compound & space group & system & functional & remark & calculated E_g^dir [eV] \\
\hline
RbBeCl3 & Cmc21 & (010) surface, 13.7 Å film & HSE12s & - & 6.505 \\
K2SnBr4 & C2/m & - & r2SCAN & - & 2.842 \\
ZrSn3Se8 & P2/m & isolated sheet, 2-layer stack & HISS & - & 1.166 \\
TeSO4(100) slab & Ima2 & 9.9-Å-thick slab & HSE06 & - & 3.149 \\
KZn4P3(11-20) slab & R-3m & 4.0-Å-thick slab & r2SCAN & - & 2.148 \\
Li2O & P42/mnm & (100) surface, 10.7 Å film & EV93 & - & 1.723 \\
Hf3TiS2Se6 & C2/m & - & LDA & doubtful: the gap is so narrow that the bands may be crossed or inverted & 0.047 \\
Ga3Al2P4Sb(11-20) slab & R3m & 3.9-Å-thick slab & LDA & - & 1.929 \\